## single Si-for-Ni substitution in the outermost atomic layer of the Ni-terminated (100) facet of δ-Ni2Si, axes b < a < c
r²SCAN+rVV10 on rescaled rev-vdW-DF2 geometries results
remark: the same calculation in rev-vdW-DF2 missed its lab check on pure metals; the clean slab may be magnetic
E_sub (Si from Si(s), Ni to FM Ni(s)): -0.16 eV

## Pt in place of one Al atom 2.1 Å below the Al/Ru-terminated RuAl(110) surface
r²SCAN+rVV10 on rescaled rev-vdW-DF2 geometries results
remark: the same calculation in rev-vdW-DF2 missed its lab check on pure metals; the slab may have a lower magnetic state
E_sub (Pt replacing Al, solid Pt and Al as references): 1.85 eV
segregation energy ΔE_seg referenced to a like site 4.2 Å beneath the surface (negative values favour this site): -0.06 eV

## single Cl-for-Ni substitution 1.4 Å under the terminating Al plane of NiAl(100)
r²SCAN+rVV10 on rescaled rev-vdW-DF2 geometries results
remark: the same calculation in rev-vdW-DF2 missed its lab check on pure metals; the clean slab may be magnetic; metastable, as the impurity lies over 1 eV lower away from the site
substitutional defect formation energy E_f (Cl source: gaseous HCl − ½ H2, Ni sink: ferromagnetic solid Ni): 4.32 eV

## Si-for-Ta substitution in amorphous TaC, mean over sites
PBEsol on r²SCAN geometries results
remark: not checked against measurements; a learned potential made the glass
substitution energy relative to bulk Si and bulk Ta: 2.62 eV

## O-doped stepped Ru(10-15) (one substitutional dopant in the top plane), O relaxes off the site
BEEF-vdW on rescaled rev-vdW-DF2 geometries results
remark: the same calculation in rev-vdW-DF2 missed its lab check on pure metals
substitutional formation energy E_f (μ_O from gaseous H2O minus H2, μ_Ru from bulk solid Ru): 0.24 eV
segregation energy ΔE_seg referenced to a like site 3.9 Å beneath the surface (negative values favour this site): -3.48 eV

## Sb in place of one Si atom in the top plane of the Ru/Si-terminated CsCl-type RuSi(110) surface, Sb relaxes off the site
r²SCAN+rVV10 on rescaled rev-vdW-DF2 geometries results
remark: the same calculation in rev-vdW-DF2 missed its lab check on pure metals
substitution energy of Sb for Si (Sb referenced to gas-phase SbH3 minus 3/2 H2, Si to solid Si): -1.75 eV
segregation energy ΔE_seg referenced to a like site 4.2 Å beneath the surface (negative values favour this site): -3.13 eV

## Mo_Ni in NiSi(111) (Ni/Si-terminated, site depth 0.5 Å), axes b < a < c
rev-vdW-DF2 results
remark: this method missed its lab check on pure metals
E_sub (Mo from Mo(s), Ni to FM Ni(s)): 1.66 eV
segregation energy ΔE_seg referenced to a like site 4.0 Å beneath the surface (negative values favour this site): 0.24 eV

## Si-terminated tetragonal MoSi2(112) with B substituted for one first-layer Si atom, B relaxes off the site
RPBE on rescaled rev-vdW-DF2 geometries results
remark: the same calculation in rev-vdW-DF2 missed its lab check on pure metals
substitution energy of B for Si (B referenced to gas-phase BH3 minus 3/2 H2, Si to solid Si): -0.26 eV
segregation energy ΔE_seg referenced to a like site 4.4 Å beneath the surface (negative values favour this site): -1.24 eV